{"compound": "hydroxylated SiO2(101) in the α-cristobalite phase with 4.9 single (Q³) silanol sites per nm²", "system": "reaction aniline → NHPh* + H* (by N-H scission, opening one of the surface's Si-O bonds), simulation cell cross-section 1.63 nm²", "method": "ωB97M-V//r²SCAN+rVV10", "remark": "r2SCAN+rVV10 missed its lab check on barriers", "activation barrier (from the adsorbed state) [eV]": 2.17, "transition-state energy (relative to the separated reactants) [eV]": 1.32}
{"compound": "Si(100)-(2×1):H with one H per dimer atom", "system": "reaction TiI4 → TiI3* + I* (opening one of the surface's Si-Si bonds), simulation cell cross-section 1.18 nm²", "method": "rev-vdW-DF2//r²SCAN+rVV10", "remark": "r2SCAN+rVV10 missed its lab check on barriers", "activation barrier (from the adsorbed state) [eV]": 1.37, "transition-state energy (relative to the separated reactants) [eV]": 0.91}
{"compound": "otherwise hydrogen-covered silicon (110) surface", "system": "reaction SiH3* + H* → SiH2* + H2(g) (elimination from an adsorbed fragment; the group's H leaves with the other site's H) at two bonded surface atoms (Ge-SiH3 and Ge-H), periodic surface cell, 1.25 nm²", "method": "HSE06-D3(BJ)//r²SCAN+rVV10 with a ωB97M-V cluster correction", "remark": "not checked against measurements; may be too high, as the path was followed without spin", "activation barrier [eV]": 2.61}